NiCu₃Ga (Cmcm) by r2SCAN meta-GGA -> quadrupole coupling size (Ga) 5.23 MHz, highest NQR line (Ga) 2.72 MHz
ZrNiRuZn (Pmmm) by r2SCAN meta-GGA -> field gradient Vzz (Zn) -2.72 ×10²¹ V/m², field gradient's asymmetry (Zn) 0.56, quadrupole coupling size (Zn) 8.02 MHz, highest NQR line (Zn) 2.28 MHz
Sc₃FeAu₂ (P4/mmm) by r2SCAN meta-GGA -> energy of formation -0.56 eV per atom
Sr₂PdPt₃In₄ (P-4m2) by r2SCAN meta-GGA -> interband ε2 (0.5 eV) 88, interband ε2 (0.75 eV) 53, interband ε2 (1 eV) 38, interband ε2 (1.25 eV) 23, interband ε2 (1.5 eV) 17, interband ε2 (2 eV) 12
Zn₈O₂(BO₃)₃(OH)₃ (R32) by r2SCAN meta-GGA -> energy above hull 30 meV/atom, cohesive energy 4.54 eV/atom, density 3.87 g/cm³ [lab value: density 3.956 g/cm³ (X-ray density, X-ray diffraction)]
BiNiIrO₆ (P4₂nm) by r2SCAN+U -> elastic constant (C11) 203 GPa, elastic constant (C12) 148 GPa, elastic constant (C13) 124 GPa, elastic constant (C33) 384 GPa, elastic constant (C44) 82.6 GPa, elastic constant (C66) 159 GPa
BaIn₂TiF₈ (P2/m) by r2SCAN+U -> electron density of states mass 2.8 m_e, effective density of conduction states at 300 K 1.2e+20 per cm³, distance to the next conduction band 0.01 eV, hole mass 1.3 m_e, hole density of states mass 1.8 m_e, effective density of valence states at 300 K 6.1e+19 per cm³
CoIr₃ (Imm2) by r2SCAN meta-GGA -> states at Fermi level with spin-orbit coupling 0.75 per eV per atom, cohesive energy with spin-orbit coupling 5.95 eV/atom
Dy₂Co₃Ge₅ (C2/c) by r2SCAN meta-GGA -> electrons per atom (filled shells, Ge 4p) 2.8, band centre from the Fermi level (filled shells, Ge 4p) -3.73 eV
Y2CoNiAl4 (Amm2) by r2SCAN meta-GGA -> bulk modulus 97 GPa
YIn₈ (I4/mmm) by r2SCAN meta-GGA -> unscreened plasma energy of free electrons 5.62 eV, least unscreened plasma energy over polarisations 5.23 eV, lowest plasmon 11.43 eV, plasmonic quality −ε1/ε2 at 633 nm 1.5, sunlight absorbed by an opaque piece 15 %, daylight through a 10 nm film 13 %
Y₆NiSe₅ (C2/m) by r2SCAN meta-GGA -> sunlight absorbed by an opaque piece 62 %, daylight through a 10 nm film 59 %, width of hyperbolic range 0.00 eV, mean interband ε2 from 800 to 2500 nm 19
Sc₅CCl₈ (C2/m) by r2SCAN meta-GGA -> interband ε2 (0.5 eV) 4.5, interband ε2 (0.75 eV) 5.0, interband ε2 (1 eV) 3.0, interband ε2 (1.25 eV) 1.7, interband ε2 (1.5 eV) 0.70, interband ε2 (2 eV) 3.9
YBiSe3 (P21/m) by r2SCAN+rVV10 -> mean Bader charge (Y) 1.96 e, mean Bader charge (Bi) 1.16 e, mean Bader charge (Se) -1.04 e
CaBi₃Ru₄O₁₄ (C2) by r2SCAN meta-GGA -> net spin moment (with spin-orbit coupling) 0.64 μB per formula unit
low-temperature tetragonal Pr₂NiO₄ by r2SCAN+U -> energy of formation -2.94 eV per atom
Li2Mo3S4 (P1) by r2SCAN meta-GGA -> mean Bader basin volume (Li) 3.7 Å³, mean Bader basin volume (Mo) 13.4 Å³, mean Bader basin volume (S) 25.2 Å³
Sr₄SnSbO (Cmcm) by r2SCAN+rVV10 -> volume 30.6 Å³ per atom
V2Ni9Cu (P4/mmm) by r2SCAN meta-GGA -> colour CIELAB (L*) 87, colour CIELAB (a*) -1, colour CIELAB (b*) 1, colour CIELAB (C*) 2
FrAmBr₆ (R-3m) by r2SCAN+rVV10 -> sizes of spin moments (with spin-orbit coupling, Am) 4.89 μB, sizes of spin moments (with spin-orbit coupling, Br) 0.14 μB
Cr₂Pd₆Cu (Fmmm) by r2SCAN meta-GGA -> quadrupole coupling size (Cu) 7.67 MHz, highest NQR line (Cu) 4.14 MHz
Hf₂TaNbGe₂ (Immm) by r2SCAN meta-GGA -> quadrupole coupling size (Ta) 845 MHz, highest NQR line (Ta) 177 MHz, field gradient Vzz (Nb) -4.09 ×10²¹ V/m², field gradient's asymmetry (Nb) 0.49, quadrupole coupling size (Nb) 31.6 MHz, highest NQR line (Nb) 5.16 MHz
KBiGeTe3 (P3m1) by r2SCAN+rVV10 -> electrons per atom (filled shells, K 3p) 6.0, band centre from the valence band top (filled shells, K 3p) -14.13 eV, electrons per atom (filled shells, Bi 6s) 2.0, band centre from the valence band top (filled shells, Bi 6s) -10.51 eV, electrons per atom (filled shells, Bi 6p) 2.5, electrons per atom (filled shells, Ge 4s) 1.9
Pt2CuB2 (I4/mmm) by r2SCAN meta-GGA -> bulk modulus 212 GPa